Relaxed structures from a DFT study of a neutral Sn atom on In's site in clean InSb(110)

They can include metastable forms and reference structures, such as a clean host or a free molecule. Learned potentials proposed many of the starting structures, and made any amorphous part.

A slab (H12In53Sb54Sn, net moment 1 μB), relaxed in r2SCAN+rVV10 with the first 24 atoms held:
120
Lattice="13.8336 0 0 0 13.0424 0 0 0 32.5" pbc="T T F"
H 0 1.01 6
H 4.611 1.01 6
H 9.222 1.01 6
H 2.306 3.898 6.024
H 6.917 3.898 6.024
H 11.528 3.898 6.024
H 0 7.532 6
H 4.611 7.532 6
H 9.222 7.532 6
H 2.306 10.419 6.024
H 6.917 10.419 6.024
H 11.528 10.419 6.024
In 0 0 7.429
In 4.611 0 7.429
In 9.222 0 7.429
Sb 2.306 4.891 7.429
Sb 6.917 4.891 7.429
Sb 11.528 4.891 7.429
In 0 6.521 7.429
In 4.611 6.521 7.429
In 9.222 6.521 7.429
Sb 2.306 11.412 7.429
Sb 6.917 11.412 7.429
Sb 11.528 11.412 7.429
In 2.305 3.15 9.666
In 6.917 3.15 9.666
In 11.528 3.151 9.668
In 2.305 9.673 9.668
In 6.917 9.673 9.668
In 11.528 9.672 9.668
Sb 0 1.521 9.771
Sb 4.611 1.521 9.771
Sb 9.223 1.521 9.771
Sb 0 8.042 9.771
Sb 4.611 8.044 9.769
Sb 9.222 8.042 9.771
Sb 2.306 4.767 11.994
Sb 6.917 4.767 11.994
Sb 11.528 4.767 11.997
Sb 2.305 11.29 11.997
Sb 6.917 11.29 11.997
Sb 11.528 11.289 11.997
In 0 6.396 12.054
In 4.611 6.395 12.05
In 9.222 6.396 12.054
In -0.001 12.918 12.056
In 4.611 12.918 12.056
In 9.223 12.918 12.056
Sb 0 1.517 14.342
Sb 4.611 1.517 14.342
Sb 9.222 1.517 14.342
In 2.305 3.148 14.313
In 6.917 3.148 14.313
In 11.528 3.147 14.317
Sb 0 8.036 14.341
Sb 4.611 8.038 14.334
Sb 9.222 8.036 14.341
In 2.305 9.667 14.314
In 6.917 9.667 14.314
In 11.528 9.665 14.314
Sb 2.305 4.768 16.633
Sb 6.917 4.769 16.633
Sb 11.528 4.765 16.639
In 4.611 6.4 16.627
In 9.224 6.399 16.636
In 13.832 6.398 16.636
Sb 2.305 11.288 16.634
Sb 6.918 11.288 16.634
Sb 11.528 11.286 16.633
In 4.611 12.917 16.633
In 9.224 12.917 16.633
In 13.832 12.917 16.633
Sb 4.611 1.518 18.925
Sb 9.227 1.51 18.93
Sb 13.828 1.51 18.929
In 2.299 3.14 18.949
In 6.923 3.14 18.948
Sb 4.611 8.041 18.919
Sb 9.225 8.045 18.926
Sb 13.83 8.045 18.926
In 11.528 3.15 18.966
In 2.306 9.672 18.959
In 6.916 9.672 18.959
In 11.528 9.682 18.965
In 4.611 6.357 21.177
In 9.231 6.41 21.216
In 13.824 6.41 21.216
In 0.004 12.928 21.231
In 4.611 12.927 21.218
In 9.217 12.928 21.232
Sb 2.29 4.758 21.266
Sb 6.932 4.758 21.266
Sb 11.528 4.755 21.295
Sb 2.308 11.278 21.287
Sb 6.914 11.278 21.288
Sb 11.528 11.285 21.297
Sb 0.023 1.557 23.526
Sb 4.611 1.553 23.516
Sb 9.199 1.558 23.526
Sb 4.611 8.016 23.468
Sb 0.006 8.064 23.52
Sb 9.217 8.064 23.52
In 2.331 3.229 23.66
In 6.89 3.229 23.661
In 11.528 3.169 23.671
In 2.328 9.695 23.662
In 6.895 9.695 23.663
In 11.528 9.703 23.673
In 0.006 5.922 25.328
In 9.217 5.923 25.328
In 0.004 12.435 25.303
In 4.61 12.443 25.309
In 9.217 12.436 25.303
Sn 4.612 6.343 25.76
Sb 2.364 4.607 26.137
Sb 6.858 4.608 26.138
Sb 11.528 4.546 26.159
Sb 2.311 11.063 26.151
Sb 6.911 11.064 26.152
Sb 11.527 11.08 26.159

A slab (H12In53Sb54Sn, net moment 1 μB), relaxed in r2SCAN+rVV10 with the first 24 atoms held:
120
Lattice="13.8336 0 0 0 13.0424 0 0 0 32.5" pbc="T T F"
H 0 1.01 6
H 4.611 1.01 6
H 9.222 1.01 6
H 2.306 3.898 6.024
H 6.917 3.898 6.024
H 11.528 3.898 6.024
H 0 7.532 6
H 4.611 7.532 6
H 9.222 7.532 6
H 2.306 10.419 6.024
H 6.917 10.419 6.024
H 11.528 10.419 6.024
In 0 0 7.429
In 4.611 0 7.429
In 9.222 0 7.429
Sb 2.306 4.891 7.429
Sb 6.917 4.891 7.429
Sb 11.528 4.891 7.429
In 0 6.521 7.429
In 4.611 6.521 7.429
In 9.222 6.521 7.429
Sb 2.306 11.412 7.429
Sb 6.917 11.412 7.429
Sb 11.528 11.412 7.429
In 2.305 3.151 9.668
In 6.917 3.151 9.668
In 11.529 3.151 9.668
In 2.305 9.673 9.668
In 6.918 9.673 9.668
In 11.528 9.672 9.668
Sb 0 1.52 9.772
Sb 4.611 1.521 9.771
Sb 9.223 1.522 9.77
Sb 0 8.043 9.77
Sb 4.612 8.044 9.768
Sb 9.222 8.042 9.771
Sb 2.306 4.768 11.997
Sb 6.917 4.768 11.999
Sb 11.53 4.771 11.996
In 4.611 6.397 12.05
Sb 2.304 11.288 11.999
Sb 6.918 11.289 11.997
Sb 11.527 11.287 11.999
In 0.002 6.398 12.055
In 9.222 6.397 12.055
In -0.001 12.917 12.056
In 4.61 12.916 12.053
In 9.223 12.918 12.053
Sb 4.608 1.515 14.339
Sb 9.226 1.522 14.336
Sb 13.832 1.516 14.342
In 2.303 3.147 14.316
In 6.915 3.143 14.316
In 11.531 3.152 14.316
Sb 0 8.038 14.343
Sb 4.612 8.038 14.334
Sb 9.223 8.037 14.342
In 2.306 9.668 14.318
In 6.918 9.668 14.316
In 11.528 9.67 14.32
Sb 2.304 4.765 16.64
Sb 6.911 4.759 16.639
Sb 11.528 4.767 16.641
In 0.001 6.397 16.635
In 4.611 6.396 16.624
In 9.216 6.39 16.63
Sb 2.303 11.29 16.639
Sb 6.925 11.297 16.63
Sb 11.53 11.286 16.644
In -0.001 12.922 16.637
In 4.612 12.915 16.629
In 9.23 12.925 16.626
Sb 4.611 1.518 18.922
Sb 9.225 1.518 18.924
Sb 13.831 1.514 18.938
Sb 0.004 8.035 18.929
Sb 9.211 8.027 18.923
Sb 4.622 8.056 18.898
In 2.304 3.144 18.963
In 6.918 3.147 18.968
In 11.528 3.15 18.965
In 11.518 9.649 18.959
In 2.309 9.67 18.961
In 6.922 9.687 18.955
In 4.641 6.432 21.199
In 9.221 6.388 21.212
In 13.831 6.398 21.222
In 4.597 12.927 21.211
In 9.222 12.922 21.211
In 13.816 12.884 21.205
Sb 11.531 4.748 21.299
Sb 2.335 4.785 21.276
Sb 6.913 4.75 21.299
Sb 2.303 11.27 21.296
Sb 6.911 11.289 21.29
Sb 11.508 11.255 21.284
Sb 13.75 1.435 23.546
Sb 9.203 1.531 23.516
Sb 4.622 1.559 23.52
Sb 9.202 8.048 23.511
Sb 4.611 8.066 23.507
Sb 13.825 8.067 23.517
Sn 2.245 3.171 23.697
In 6.923 3.22 23.709
In 11.508 3.172 23.682
In 2.304 9.7 23.68
In 6.907 9.714 23.668
In 11.5 9.691 23.674
In 0.007 5.94 25.333
In 9.236 5.92 25.331
In 4.649 5.962 25.336
In 13.754 12.329 25.337
In 4.557 12.446 25.321
In 9.19 12.43 25.314
Sb 11.547 4.55 26.17
Sb 2.353 4.63 26.215
Sb 6.926 4.57 26.203
Sb 2.277 11.048 26.182
Sb 11.441 10.996 26.202
Sb 6.872 11.082 26.158

A slab (H12In53Sb54Sn, net moment 1 μB), relaxed in r2SCAN+rVV10 with the first 24 atoms held:
120
Lattice="13.8336 0 0 0 13.0424 0 0 0 32.5" pbc="T T F"
H 0 1.01 6
H 4.611 1.01 6
H 9.222 1.01 6
H 2.306 3.898 6.024
H 6.917 3.898 6.024
H 11.528 3.898 6.024
H 0 7.532 6
H 4.611 7.532 6
H 9.222 7.532 6
H 2.306 10.419 6.024
H 6.917 10.419 6.024
H 11.528 10.419 6.024
In 0 0 7.429
In 4.611 0 7.429
In 9.222 0 7.429
Sb 2.306 4.891 7.429
Sb 6.917 4.891 7.429
Sb 11.528 4.891 7.429
In 0 6.521 7.429
In 4.611 6.521 7.429
In 9.222 6.521 7.429
Sb 2.306 11.412 7.429
Sb 6.917 11.412 7.429
Sb 11.528 11.412 7.429
In 2.306 3.151 9.668
In 6.917 3.151 9.668
In 11.529 3.151 9.668
In 2.306 9.673 9.668
In 6.918 9.672 9.668
In 11.528 9.672 9.668
Sb 0 1.52 9.772
Sb 4.611 1.521 9.771
Sb 9.223 1.522 9.77
Sb 0 8.044 9.77
Sb 4.612 8.044 9.769
Sb 9.223 8.042 9.771
Sb 2.306 4.767 11.997
Sb 6.916 4.769 11.998
Sb 11.53 4.77 11.997
Sb 2.306 11.287 11.999
Sb 6.918 11.288 11.998
Sb 11.528 11.288 11.998
In 0.002 6.397 12.053
In 4.611 6.397 12.052
In 9.223 6.396 12.055
In 0 12.916 12.055
In 4.612 12.915 12.054
In 9.223 12.917 12.053
Sb 0 1.515 14.341
Sb 4.611 1.514 14.34
Sb 9.224 1.522 14.335
In 2.306 3.146 14.316
In 6.915 3.146 14.316
In 11.531 3.148 14.315
Sb 0 8.037 14.34
Sb 4.612 8.037 14.338
Sb 9.223 8.036 14.342
In 2.306 9.667 14.319
In 6.918 9.668 14.318
In 11.528 9.669 14.319
Sb 2.306 4.764 16.639
Sb 6.913 4.761 16.64
Sb 11.531 4.763 16.64
In 0.002 6.395 16.631
In 4.61 6.396 16.628
In 9.221 6.387 16.629
Sb 2.305 11.29 16.639
Sb 6.922 11.293 16.635
Sb 11.526 11.289 16.639
In 0 12.919 16.634
In 4.612 12.917 16.632
In 9.225 12.925 16.626
Sb 0 1.515 18.931
Sb 4.612 1.516 18.927
Sb 9.223 1.519 18.924
Sb 0.001 8.04 18.918
Sb 4.616 8.047 18.91
Sb 9.22 8.024 18.922
In 2.306 3.146 18.964
In 6.917 3.148 18.968
In 11.529 3.148 18.966
In 2.307 9.669 18.96
In 6.925 9.669 18.954
In 11.521 9.659 18.956
In 4.63 6.42 21.21
In 9.222 6.386 21.212
In 13.822 6.411 21.217
In 4.613 12.907 21.205
In 9.223 12.918 21.208
In 13.825 12.897 21.204
Sb 11.533 4.748 21.299
Sb 2.314 4.784 21.279
Sb 6.912 4.75 21.3
Sb 2.305 11.27 21.296
Sb 6.922 11.272 21.285
Sb 11.517 11.264 21.284
Sb 4.668 1.507 23.525
Sb 9.217 1.527 23.512
Sb 13.759 1.474 23.535
Sb 9.217 8.05 23.509
Sb 4.614 8.067 23.513
Sb 13.828 8.067 23.515
Sn 2.291 3.133 23.68
In 6.936 3.204 23.701
In 11.505 3.19 23.693
In 2.305 9.701 23.682
In 6.921 9.706 23.671
In 11.515 9.702 23.674
In 4.633 5.941 25.319
In 9.225 5.927 25.334
In 13.822 5.936 25.321
In 4.612 12.406 25.333
In 9.213 12.431 25.316
In 13.798 12.375 25.337
Sb 2.317 4.605 26.183
Sb 6.917 4.564 26.193
Sb 11.534 4.558 26.183
Sb 6.922 11.048 26.178
Sb 11.487 11.025 26.189
Sb 2.298 11.054 26.18

A slab (H12In53Sb54Sn, net moment 1 μB), relaxed in r2SCAN+rVV10 with the first 24 atoms held:
120
Lattice="13.8336 0 0 0 13.0424 0 0 0 32.5" pbc="T T F"
H 0 1.01 6
H 4.611 1.01 6
H 9.222 1.01 6
H 2.306 3.898 6.024
H 6.917 3.898 6.024
H 11.528 3.898 6.024
H 0 7.532 6
H 4.611 7.532 6
H 9.222 7.532 6
H 2.306 10.419 6.024
H 6.917 10.419 6.024
H 11.528 10.419 6.024
In 0 0 7.429
In 4.611 0 7.429
In 9.222 0 7.429
Sb 2.306 4.891 7.429
Sb 6.917 4.891 7.429
Sb 11.528 4.891 7.429
In 0 6.521 7.429
In 4.611 6.521 7.429
In 9.222 6.521 7.429
Sb 2.306 11.412 7.429
Sb 6.917 11.412 7.429
Sb 11.528 11.412 7.429
In 2.305 3.151 9.669
In 6.918 3.151 9.669
In 11.528 3.151 9.668
In 2.305 9.674 9.668
In 6.918 9.674 9.668
In 11.528 9.673 9.669
Sb -0.001 1.52 9.772
Sb 4.611 1.521 9.772
Sb 9.223 1.52 9.772
Sb 0.001 8.043 9.771
Sb 4.611 8.046 9.764
Sb 9.222 8.043 9.771
Sb 2.306 4.765 12.001
Sb 6.917 4.765 12.001
Sb 11.528 4.773 11.994
In 4.611 6.394 12.04
Sb 2.304 11.289 12
Sb 6.918 11.289 12
Sb 11.528 11.286 12.001
In 0.002 6.397 12.054
In 9.22 6.397 12.054
In 4.611 12.916 12.057
In 9.224 12.918 12.056
In 13.832 12.918 12.056
Sb 4.611 1.515 14.346
Sb 9.229 1.519 14.342
Sb 13.827 1.519 14.341
In 2.303 3.142 14.32
In 6.919 3.142 14.32
In 11.528 3.156 14.313
Sb -0.001 8.034 14.344
Sb 4.611 8.039 14.321
Sb 9.223 8.034 14.344
In 2.303 9.667 14.318
In 6.919 9.667 14.318
In 11.528 9.669 14.325
Sb 2.302 4.759 16.647
Sb 6.92 4.759 16.647
Sb 11.528 4.758 16.648
In 4.611 6.381 16.594
In 9.225 6.393 16.635
In 13.831 6.393 16.635
Sb 2.298 11.298 16.632
Sb 6.925 11.298 16.632
In 4.611 12.916 16.638
In 9.23 12.928 16.639
In 13.826 12.929 16.639
Sb 11.528 11.284 16.65
Sb 4.611 8.081 18.843
Sb 0.001 1.511 18.947
Sb 4.611 1.506 18.94
Sb 9.221 1.511 18.947
Sb 0.004 8.03 18.93
Sb 9.219 8.03 18.93
In 2.311 3.142 18.974
In 6.912 3.142 18.974
In 11.528 3.143 18.979
In 2.289 9.689 18.957
In 6.933 9.689 18.957
In 11.528 9.66 18.973
Sn 4.612 6.439 21.225
In 9.224 6.399 21.226
In 13.832 6.399 21.226
In -0.001 12.905 21.235
In 4.611 12.924 21.241
In 9.223 12.905 21.235
Sb 2.296 4.722 21.337
Sb 6.927 4.722 21.337
Sb 11.528 4.745 21.308
Sb 2.313 11.267 21.302
Sb 6.909 11.267 21.302
Sb 11.528 11.26 21.301
Sb 0.004 1.51 23.54
Sb 4.611 1.541 23.545
Sb 9.219 1.509 23.541
Sb 9.224 8.042 23.532
Sb 13.832 8.042 23.532
Sb 4.611 8.03 23.63
In 11.528 3.152 23.687
In 2.299 9.691 23.684
In 6.923 9.691 23.684
In 11.528 9.691 23.687
In 2.302 3.179 23.751
In 6.92 3.179 23.751
In 9.227 5.904 25.344
In 13.83 5.904 25.344
In 4.611 12.418 25.327
In 9.236 12.401 25.337
In 13.821 12.401 25.337
In 4.611 5.925 25.464
Sb 2.288 4.548 26.229
Sb 6.935 4.548 26.229
Sb 11.528 4.527 26.174
Sb 2.308 11.047 26.178
Sb 6.914 11.048 26.178
Sb 11.529 11.019 26.199

A slab (H12In53Sb54Sn, net moment 1 μB), relaxed in r2SCAN+rVV10 with the first 24 atoms held:
120
Lattice="13.8336 0 0 0 13.0424 0 0 0 32.5" pbc="T T F"
H 0 1.01 6
H 4.611 1.01 6
H 9.222 1.01 6
H 2.306 3.898 6.024
H 6.917 3.898 6.024
H 11.528 3.898 6.024
H 0 7.532 6
H 4.611 7.532 6
H 9.222 7.532 6
H 2.306 10.419 6.024
H 6.917 10.419 6.024
H 11.528 10.419 6.024
In 0 0 7.429
In 4.611 0 7.429
In 9.222 0 7.429
Sb 2.306 4.891 7.429
Sb 6.917 4.891 7.429
Sb 11.528 4.891 7.429
In 0 6.521 7.429
In 4.611 6.521 7.429
In 9.222 6.521 7.429
Sb 2.306 11.412 7.429
Sb 6.917 11.412 7.429
Sb 11.528 11.412 7.429
In 2.306 3.149 9.662
In 6.914 3.15 9.667
In 11.531 3.15 9.667
In 2.306 9.672 9.67
In 6.919 9.673 9.669
In 11.526 9.673 9.669
Sb 0.001 1.518 9.772
Sb 4.61 1.518 9.772
Sb 9.222 1.526 9.768
Sb 4.613 8.043 9.772
Sb 9.222 8.04 9.774
Sb 13.832 8.043 9.772
Sb 2.306 4.77 11.985
Sb 6.914 4.763 12.001
Sb 11.531 4.763 12.001
Sb 2.306 11.288 12.003
Sb 6.922 11.29 12
Sb 11.523 11.29 12
In -0.001 6.397 12.057
In 4.612 6.397 12.057
In 9.222 6.388 12.056
In 4.614 12.914 12.056
In 9.222 12.925 12.052
In 13.831 12.914 12.056
Sb 4.614 1.514 14.346
Sb 9.222 1.512 14.349
Sb 13.831 1.514 14.346
In 2.306 3.139 14.292
In 6.919 3.146 14.322
In 11.525 3.146 14.323
Sb 4.617 8.044 14.341
Sb 9.222 8.021 14.347
Sb 13.828 8.044 14.34
In 2.306 9.664 14.32
In 6.928 9.668 14.319
In 11.517 9.668 14.32
Sb 2.306 4.796 16.59
Sb 6.915 4.762 16.649
Sb 11.53 4.762 16.649
In 4.625 6.413 16.637
In 9.222 6.394 16.649
In 13.82 6.413 16.637
Sb 2.306 11.276 16.65
In 4.614 12.9 16.626
In 9.222 12.919 16.646
In 13.831 12.9 16.626
Sb 6.924 11.277 16.651
Sb 11.521 11.277 16.651
Sb 4.645 1.472 18.943
Sb 9.222 1.519 18.94
Sb 13.8 1.472 18.943
Sb 0 8.036 18.945
Sb 4.611 8.036 18.944
Sb 9.222 8.034 18.945
Sn 2.306 3.166 18.994
In 6.921 3.157 18.982
In 11.523 3.157 18.982
In 2.306 9.668 18.983
In 6.918 9.67 18.987
In 11.527 9.67 18.987
In 9.222 6.402 21.24
In 9.222 12.92 21.23
Sb 6.915 4.756 21.315
Sb 11.529 4.756 21.315
In 4.627 6.42 21.251
In 13.818 6.42 21.251
Sb 2.306 11.264 21.319
Sb 6.924 11.266 21.325
Sb 11.52 11.266 21.325
In 4.613 12.902 21.255
In 13.832 12.902 21.255
Sb 2.306 4.798 21.401
Sb 0.001 1.54 23.541
Sb 4.61 1.54 23.541
Sb 9.223 1.539 23.53
Sb 9.223 8.047 23.553
Sb 4.621 8.071 23.556
Sb 13.824 8.071 23.556
In 6.918 3.182 23.698
In 11.527 3.182 23.698
In 2.306 9.702 23.711
In 6.932 9.712 23.723
In 11.513 9.712 23.723
In 2.306 3.181 23.763
In 4.616 12.443 25.35
In 13.829 12.443 25.35
In 0.002 5.92 25.353
In 4.609 5.92 25.352
In 9.222 5.9 25.352
In 9.222 12.463 25.361
Sb 6.91 4.538 26.194
Sb 11.535 4.537 26.194
Sb 2.306 4.571 26.244
Sb 2.306 11.082 26.195
Sb 6.923 11.09 26.209
Sb 11.522 11.09 26.209

A slab (H12In53Sb54Sn, net moment 1 μB), relaxed in r2SCAN+rVV10 with the first 24 atoms held:
120
Lattice="13.8336 0 0 0 13.0424 0 0 0 32.5" pbc="T T F"
H 0 1.01 6
H 4.611 1.01 6
H 9.222 1.01 6
H 2.306 3.898 6.024
H 6.917 3.898 6.024
H 11.528 3.898 6.024
H 0 7.532 6
H 4.611 7.532 6
H 9.222 7.532 6
H 2.306 10.419 6.024
H 6.917 10.419 6.024
H 11.528 10.419 6.024
In 0 0 7.429
In 4.611 0 7.429
In 9.222 0 7.429
Sb 2.306 4.891 7.429
Sb 6.917 4.891 7.429
Sb 11.528 4.891 7.429
In 0 6.521 7.429
In 4.611 6.521 7.429
In 9.222 6.521 7.429
Sb 2.306 11.412 7.429
Sb 6.917 11.412 7.429
Sb 11.528 11.412 7.429
In 2.305 3.14 9.651
In 6.92 3.152 9.67
In 11.524 3.151 9.67
In 2.306 9.67 9.668
In 6.925 9.673 9.669
In 11.519 9.674 9.669
Sb 4.615 1.518 9.776
Sb 9.222 1.516 9.777
Sb 13.83 1.519 9.776
Sb 4.617 8.049 9.768
Sb 9.222 8.031 9.776
Sb 13.827 8.05 9.767
Sb 2.305 4.807 11.944
Sb 6.916 4.763 12.006
Sb 11.529 4.763 12.006
Sb 2.305 11.278 12.007
Sb 6.925 11.278 12.009
Sb 11.52 11.278 12.009
In 4.615 12.899 12.05
In 13.83 12.9 12.05
In 4.627 6.413 12.057
In 9.222 6.394 12.068
In 13.816 6.415 12.057
In 9.222 12.919 12.07
Sn 2.306 3.16 14.34
In 6.922 3.155 14.335
In 11.523 3.156 14.335
In 2.305 9.665 14.333
In 6.918 9.668 14.337
In 11.525 9.667 14.337
Sb 4.648 1.467 14.363
Sb 9.222 1.517 14.359
Sb 13.797 1.468 14.363
Sb 0 8.033 14.359
Sb 4.611 8.033 14.359
Sb 9.222 8.031 14.359
Sb 2.305 4.798 16.738
Sb 6.915 4.762 16.664
Sb 11.529 4.762 16.664
In 4.625 6.413 16.669
In 9.222 6.395 16.657
In 13.819 6.414 16.67
Sb 2.305 11.273 16.663
Sb 6.926 11.275 16.668
Sb 11.518 11.276 16.667
In 4.614 12.896 16.682
In 9.222 12.92 16.656
In 13.83 12.896 16.681
Sb 4.613 1.515 18.959
Sb 9.222 1.513 18.953
Sb 13.831 1.515 18.958
In 2.305 3.142 19.04
In 6.919 3.148 18.995
In 11.525 3.148 18.995
Sb 4.617 8.045 18.965
Sb 9.222 8.022 18.959
Sb 13.827 8.046 18.966
In 2.306 9.666 18.999
In 6.928 9.67 19.004
In 11.515 9.671 19.004
Sb 6.912 4.749 21.327
Sb 11.531 4.749 21.327
In 4.611 6.399 21.251
In 9.222 6.388 21.25
In 13.832 6.398 21.25
Sb 2.305 11.28 21.321
Sb 6.921 11.284 21.329
Sb 11.524 11.282 21.329
In 4.612 12.923 21.254
In 9.223 12.931 21.255
In 13.831 12.922 21.253
Sb 2.305 4.758 21.358
Sb 4.613 8.062 23.547
Sb 9.221 8.058 23.544
Sb 13.831 8.061 23.547
Sb 0.004 1.536 23.557
Sb 4.607 1.537 23.558
Sb 9.222 1.546 23.556
In 2.305 3.188 23.743
In 6.911 3.183 23.713
In 11.533 3.182 23.714
In 2.305 9.703 23.702
In 6.919 9.707 23.709
In 11.525 9.705 23.709
In 0.001 5.928 25.362
In 4.609 5.928 25.362
In 9.223 5.92 25.352
In 4.613 12.432 25.357
In 9.224 12.443 25.356
In 13.826 12.431 25.355
Sb 2.305 4.57 26.228
Sb 6.915 4.556 26.2
Sb 11.529 4.555 26.201
Sb 2.303 11.067 26.196
Sb 6.922 11.07 26.204
Sb 11.522 11.064 26.206
